Simulation summary

r2SCAN with HSE06 band edges predicts that ZnTe(110) contacted by WB$_2$ (remark: this method failed its lab check) has an electron barrier of 1.14 eV and a hole barrier of 0.82 eV.

r2SCAN+rVV10 gives the orthorhombic AuSn$_4$(010)/rhombohedral Ni$_3$S$_2$(10$\bar{1}$1) interface a work of separation of 0.98 J/m², a shortest distance across of 2.51 Å and a contact potential of -0.53 eV.

r2SCAN+rVV10 gives a film of Sn(100) on CaTiO$_3$(100) (orthorhombic perovskite type) a spacing of 2.21 Å.

r2SCAN+rVV10 with HSE06 band edges gives an orthorhombic RuSb$_2$(110)/trigonal Se(10$\bar{1}$0) heterostructure a valence offset (film less substrate) of 0.71 eV and a conduction offset (film less substrate) of -0.34 eV.

r2SCAN+rVV10 gives a film of CoAl(110) on C(111) (diamond structure) a spacing of 1.88 Å.

r2SCAN meta-GGA predicts that YGa2 on Ge(001) has an interface energy of 0.32 J/m².

r2SCAN+rVV10 with HSE06 band edges predicts that a B3 BeTe(110)/orthorhombic Bi$_2$MoO$_6$(100) heterostructure has a valence offset (film less substrate) of 2.91 eV and a conduction offset (film less substrate) of 2.25 eV.

r2SCAN+rVV10 gives the orthorhombic GeSe(100)/rhombohedral ScBO$_3$(10$\bar{1}$4) interface a work of separation of 0.44 J/m², a shortest distance across of 2.44 Å and an interface dipole of 0.06 eV.